Simulation summary

DFT-r2SCAN run on ScMn2Pd9 (space group P4/mmm, No. 123) finished: E_form = -0.5 eV atom⁻¹
DFT-r2SCAN run on Pd5Al6 (space group P-3m1, No. 164) finished: E_form = -0.8 eV atom⁻¹
PBEsol, from the Fermi surface run on CeRu2Si2 (space group I4/mmm, No. 139) finished: mean free-carrier plasma frequency ω_pl = 2.09 eV
r²SCAN+rVV10 run on Sn (space group Fm-3m, No. 225) finished: volumetric mass density = 7.35 g/cc, energy above the lowest-energy combination of other phases = 188 meV atom⁻¹, cohesion energy = 3.28 eV atom⁻¹, DOS(E_F) = 0.50 per eV per atom; vs measured: Sn (I41/amd): cohesive energy 302.1 kJ/mol, or 3.131 eV per atom (enthalpy of atomization at 298 K); Sn (white (β), I41/amd): density 7.28 g/cm³ (298 K)